With transition-state theory on rev-vdW-DF2//r2SCAN+rVV10 (no better than guessing on published processes), we obtain for the initial uptake of bis(ethylbenzene)molybdenum after the inhibitor aniline (100 Pa; a full layer wherever it stays) on W(110) (bare) against a-Si3N4 terminated by NH2 at 4.3 per nm² and NH at 4.3 per nm² (precursor partial pressure 10 Pa) (remark: this method missed its lab check on sticking probabilities; first steps on ideal surfaces, not a film's selectivity; one patch of a glass that a learned potential made; the slab has a lower form; this approach missed its lab check on selectivity; uptake on Si3N4 is rough; uptake on W(110) may be too high) a decadic logarithm of the uptake rate ratio r(W(110))/r(Si3N4) at 150 °C of 19.3, a decadic logarithm of the uptake rate ratio r(W(110))/r(Si3N4) at 250 °C of 16.9 and a decadic logarithm of the uptake rate ratio r(W(110))/r(Si3N4) at 350 °C of 15.1.